{"compound": "C14 HfAl2", "space_group": "P63/mmc", "system": "neutral Hf vacancy, 36-atom cell", "method": "r2SCAN", "average nearest-neighbor outward relaxation at the defect site [Å]": 0.013, "largest displacement magnitude among host-lattice atoms [Å]": 0.073}
{"compound": "ordered Al0.5Ga0.5CuO2", "space_group": "P-3m1, #164", "system": "neutral vacant Al site, 32-atom supercell", "method": "PBEsol", "average nearest-neighbor outward relaxation at the defect site [Å]": 0.157, "largest displacement magnitude among host-lattice atoms [Å]": 0.159}